First-principles data

HSE06 with spin–orbit coupling predicts that electron carriers in La4N2Te2S [#12] has a thermopower S with 1e+18 carriers/cm³ at 600 K of -609 μV/K, a thermopower S with 1e+19 carriers/cm³ at 600 K of -411 μV/K, a thermopower S with 1e+20 carriers/cm³ at 600 K of -215 μV/K and a thermopower S with 1e+21 carriers/cm³ at 600 K of -52 μV/K.
HSE06 predicts that free holes in KSmTe2 [#166] has a thermopower S with 1e+18 carriers/cm³ at 600 K of 590 μV/K, a thermopower S with 1e+19 carriers/cm³ at 600 K of 392 μV/K, a thermopower S with 1e+20 carriers/cm³ at 600 K of 204 μV/K and a thermopower S with 1e+21 carriers/cm³ at 600 K of 60 μV/K.
HSE06 with spin–orbit coupling gives free holes in tungsten sulfide selenide [#164] a thermopower S with 1e+18 carriers/cm³ at 600 K of 539 μV/K, a thermopower S with 1e+19 carriers/cm³ at 600 K of 342 μV/K, a thermopower S with 1e+20 carriers/cm³ at 600 K of 159 μV/K and a thermopower S with 1e+21 carriers/cm³ at 600 K of 63 μV/K.
HSE06 with spin–orbit coupling predicts that electron carriers in Y3SbO7 [#63] has a thermopower S with 1e+18 carriers/cm³ at 600 K of -506 μV/K, a thermopower S with 1e+19 carriers/cm³ at 600 K of -311 μV/K and a thermopower S with 1e+20 carriers/cm³ at 600 K of -135 μV/K.
r2SCAN with spin–orbit coupling gives free holes in weberite-type Ag2ZnAlF7 (remark: The holes are so heavy that they may hop rather than move in bands, which the calculation assumes) a thermopower S with 1e+18 carriers/cm³ at 600 K of 839 μV/K, a thermopower S with 1e+19 carriers/cm³ at 600 K of 640 μV/K, a thermopower S with 1e+20 carriers/cm³ at 600 K of 442 μV/K and a thermopower S with 1e+21 carriers/cm³ at 600 K of 241 μV/K.
r2SCAN with spin–orbit coupling predicts that electrons in C3H12NNaO8P2 [P-1] has a thermopower S with 1e+18 carriers/cm³ at 600 K of -621 μV/K, a thermopower S with 1e+19 carriers/cm³ at 600 K of -423 μV/K, a thermopower S with 1e+20 carriers/cm³ at 600 K of -228 μV/K and a thermopower S with 1e+21 carriers/cm³ at 600 K of -50 μV/K.
HSE06 with spin–orbit coupling predicts that electrons in Ba2SrO3 [P-3m1] has a thermopower S with 1e+18 carriers/cm³ at 600 K of -606 μV/K, a thermopower S with 1e+19 carriers/cm³ at 600 K of -409 μV/K, a thermopower S with 1e+20 carriers/cm³ at 600 K of -218 μV/K and a thermopower S with 1e+21 carriers/cm³ at 600 K of -70 μV/K.
r2SCAN with spin–orbit coupling gives free holes in rock salt caesium bromide a thermopower S with 1e+18 carriers/cm³ at 600 K of 830 μV/K, a thermopower S with 1e+19 carriers/cm³ at 600 K of 632 μV/K, a thermopower S with 1e+20 carriers/cm³ at 600 K of 433 μV/K and a thermopower S with 1e+21 carriers/cm³ at 600 K of 237 μV/K.
r2SCAN with spin–orbit coupling gives free holes in BaBi2F8 [#12] a thermopower S with 1e+18 carriers/cm³ at 600 K of 702 μV/K, a thermopower S with 1e+19 carriers/cm³ at 600 K of 504 μV/K, a thermopower S with 1e+20 carriers/cm³ at 600 K of 307 μV/K and a thermopower S with 1e+21 carriers/cm³ at 600 K of 119 μV/K.
HSE06 with spin–orbit coupling gives free holes in MgZn(SO4)2 [#14] a thermopower S with 1e+18 carriers/cm³ at 600 K of 815 μV/K, a thermopower S with 1e+19 carriers/cm³ at 600 K of 617 μV/K, a thermopower S with 1e+20 carriers/cm³ at 600 K of 419 μV/K and a thermopower S with 1e+21 carriers/cm³ at 600 K of 222 μV/K.
HSE06 with spin–orbit coupling predicts that electrons in ScBr3 [R-3] has a thermopower S with 1e+18 carriers/cm³ at 600 K of -812 μV/K, a thermopower S with 1e+19 carriers/cm³ at 600 K of -614 μV/K, a thermopower S with 1e+20 carriers/cm³ at 600 K of -415 μV/K and a thermopower S with 1e+21 carriers/cm³ at 600 K of -216 μV/K.
r2SCAN with spin–orbit coupling predicts that free holes in Tl3TaS4 [#217] has a thermopower S with 1e+18 carriers/cm³ at 600 K of 753 μV/K, a thermopower S with 1e+19 carriers/cm³ at 600 K of 555 μV/K, a thermopower S with 1e+20 carriers/cm³ at 600 K of 357 μV/K and a thermopower S with 1e+21 carriers/cm³ at 600 K of 165 μV/K.
r2SCAN with spin–orbit coupling predicts that free holes in SrBi6V4O20 [#2] has a thermopower S with 1e+18 carriers/cm³ at 600 K of 720 μV/K, a thermopower S with 1e+19 carriers/cm³ at 600 K of 521 μV/K, a thermopower S with 1e+20 carriers/cm³ at 600 K of 322 μV/K and a thermopower S with 1e+21 carriers/cm³ at 600 K of 113 μV/K.
r2SCAN with spin–orbit coupling gives electron carriers in Ag2HgSnSe2S2 [#42] (remark: The undoped crystal's own electrons and holes change the coefficient by 10 μV/K or more up to 10¹⁸ per cm³ at 300 K, up to 10¹⁹ at 600 K and up to 10¹⁹ at 900 K, and the second set's often at heavier doping and lower temperature too. Those values hang on the gap, and on giving electrons and holes the same relaxation time. r2SCAN usually makes a gap too narrow. HSE06 gives these bands a gap of 0.59 eV) a thermopower S with 1e+18 carriers/cm³ at 600 K of -69 μV/K and a thermopower S with 1e+19 carriers/cm³ at 600 K of -92 μV/K.
r2SCAN with spin–orbit coupling predicts that electron carriers in Sr2BN2Cl [#62] has a thermopower S with 1e+18 carriers/cm³ at 600 K of -475 μV/K, a thermopower S with 1e+19 carriers/cm³ at 600 K of -280 μV/K and a thermopower S with 1e+20 carriers/cm³ at 600 K of -112 μV/K.
r2SCAN with spin–orbit coupling gives electron carriers in ordered Sn0.5Ge0.5O2 [#65] a thermopower S with 1e+18 carriers/cm³ at 600 K of -394 μV/K, a thermopower S with 1e+19 carriers/cm³ at 600 K of -205 μV/K and a thermopower S with 1e+20 carriers/cm³ at 600 K of -66 μV/K.